HfTi$_2$AlC in P4/mmm / DFT (r2SCAN) / interband ε2 (0.5 eV): 21 / interband ε2 (0.75 eV): 19 / interband ε2 (1 eV): 18 / interband ε2 (1.25 eV): 16 / interband ε2 (1.5 eV): 13 / interband ε2 (2 eV): 20
SrCo$_2$Ga in R$\bar{3}$m / DFT (r2SCAN) / largest spin moment within a sphere: 1.67 μB
Cs3Rb3CdBr8 in R-3m / r2SCAN+rVV10 / electron density of states mass: 0.52 m_e / effective density of conduction states at 300 K: 9.4e+18 per cm³ / distance to the next conduction band: 1.59 eV / hole mass: 27 m_e / hole density of states mass: 21 m_e / effective density of valence states at 300 K: 2.5e+21 per cm³
NpHTeI in R3m / hybrid DFT (HSE06) / calculated band gap: 0.52 eV